{"formula": "gas-phase reaction In(NHMe)3 → InH(NHMe)2 + HN=CH2", "xc": "CCSD(T)//PBE0-D3(BJ)", "remark": "not checked against measurements", "one-step enthalpic barrier at 298 K [kJ mol⁻¹]": 165.9}
{"formula": "gas-phase reaction Si(CH3)3(N(CH3)2) + Si(OCH3)(OSiH3)3 → Si(CH3)3(OSi(OSiH3)3) + N(CH3)3", "case": "second reactant: a molecular model of a methoxy group; surface modeled: silica", "xc": "ωB97M-V//ωB97X-D3(BJ)", "remark": "not checked against measurements", "ΔH‡ (298 K, singlet path, vs. separated reactants) [kJ mol⁻¹]": 254.2}
{"formula": "the gas-phase reaction HfEt4 → HfHEt3 + C2H4", "xc": "ωB97M(2)//PBE0-D3(BJ)", "remark": "not checked against measurements; the saddle lies below the separated products", "one-step enthalpic barrier at 298 K [kJ mol⁻¹]": 105.0}
{"formula": "gas-phase reaction Zn(OiPr)2 + H2O → Zn(OH)(OiPr) + iPrOH", "xc": "ωB97M(2)//PBE0-D3(BJ)", "remark": "not checked against measurements; the saddle lies below the separated products; the reactants first form a complex; the barrier from the reactants' complex may be much higher", "ΔH‡ (298 K), one step, relative to separated reactants [kJ mol⁻¹]": -19.5}
{"formula": "gas-phase conversion of RuOF₄ to RuOClF₃ via protonolysis by HCl with release of HF", "xc": "r2SCAN-D4//ωB97X-D3(BJ)", "remark": "the same calculation in ωB97M-V missed its lab check on activation energies; part of the path wasn't followed, so the barrier may be higher", "ΔH‡ (298 K, singlet path, vs. separated reactants) [kJ mol⁻¹]": 20.1}
{"formula": "gas-phase reaction Ga(NEtMe)3 + HF → GaF(NEtMe)2 + HNEtMe", "xc": "PBE0-D3(BJ)", "remark": "not checked against measurements; the reactants first form a complex; the barrier from the reactants' complex may be much higher", "ΔH‡ (298 K), one step, relative to separated reactants [kJ mol⁻¹]": -51.2, "entropy change from separated reactants to the transition state of one step (298 K, 1 bar) [J/(mol K)]": -148}
{"formula": "the gas-phase protolysis Rh(acac)(cod) + HCl → Rh(cod)Cl + Hacac", "case": "Hacac: acetylacetone (enol), acac: acetylacetonate, cod: 1,5-cyclooctadiene", "xc": "PW6B95-D3(BJ)//ωB97X-D3(BJ)", "remark": "the same calculation in ωB97M-V missed its lab check on activation energies; the saddle lies below the separated products", "ΔH‡ (298 K, singlet path, vs. separated reactants) [kJ mol⁻¹]": 21.6}
{"formula": "gas-phase protolysis WOCl4 + (CH3)2NNH2 → WO(CH3N(CH3)NH)Cl3 + HCl", "xc": "r2SCAN-D4//ωB97X-D3(BJ)", "remark": "the same calculation in ωB97M-V missed its lab check on activation energies; the saddle lies below the separated products", "ΔH‡ (298 K, singlet path, vs. separated reactants) [kJ mol⁻¹]": -33.7}
{"formula": "gas-phase reaction TiCp2Me2 + HF → TiCpMe2F + CpH", "xc": "r2SCAN-D4//PBE0-D3(BJ)", "remark": "not checked against measurements; the barrier from the reactants' complex may be much higher", "ΔH‡ (298 K), one step, relative to separated reactants [kJ mol⁻¹]": 46.5}
{"formula": "gas-phase reaction InH2Et → InH + C2H6", "xc": "CCSD(T)//PBE0-D3(BJ)", "remark": "not checked against measurements", "one-step enthalpic barrier at 298 K [kJ mol⁻¹]": 220.9}
{"formula": "gas-phase ligand exchange between WOCl₄ and Si₂H₆ to form WH(O)Cl₃ and SiH₃SiH₂Cl", "xc": "ωB97M-V//ωB97X-D3(BJ)", "remark": "not checked against measurements; part of the path wasn't followed, so the barrier may be higher", "ΔH‡ (298 K, singlet path, vs. separated reactants) [kJ mol⁻¹]": 72.8}
{"formula": "gas-phase reaction SnH3(tBu) → SnH2 + isobutane", "xc": "PBE0-D3(BJ)", "remark": "not checked against measurements", "one-step enthalpic barrier at 298 K [kJ mol⁻¹]": 208.6, "Δ‡S (one step, 298 K, 1 bar) [J/(mol K)]": 12}
{"formula": "the gas-phase reaction SnI4 + H2S → SnI3(SH) + HI", "xc": "r2SCAN-D4//PBE0-D3(BJ)", "remark": "not checked against measurements; the barrier from the reactants' complex may be much higher", "ΔH‡ (298 K), one step, relative to separated reactants [kJ mol⁻¹]": 75.7}
{"formula": "gas-phase reaction Mg(OEt)2 → Mg(OH)(OEt) + C2H4", "xc": "ωB97M-V//PBE0-D3(BJ)", "remark": "not checked against measurements", "one-step enthalpic barrier at 298 K [kJ mol⁻¹]": 257.5, "one-step free-energy barrier, ΔG‡, at T = 298 K and p = 1 bar [kJ mol⁻¹]": 257, "one-step free-energy barrier, ΔG‡, at T = 500 K and p = 1 bar [kJ mol⁻¹]": 256, "one-step free-energy barrier, ΔG‡, at T = 700 K and p = 1 bar [kJ mol⁻¹]": 254}
{"formula": "gas-phase reaction Nb((CH3)3CN)(N(CH3)2)3 → NbH((CH3)3CN)(N(CH3)2)2 + CH3NCH2", "xc": "ωB97M-V//PBE0-D3(BJ)", "remark": "this method missed its lab check on main-group barriers; the saddle lies below the separated products", "enthalpy barrier at 298 K for one step [kJ mol⁻¹]": 170.5}
{"formula": "gas-phase ligand exchange between WF₆ and SiH₂I₂ to form WF₅I and SiH₂FI", "xc": "r2SCAN-D4//ωB97X-D3(BJ)", "remark": "not checked against measurements", "ΔH‡ (298 K, singlet path, vs. separated reactants) [kJ mol⁻¹]": 119.4}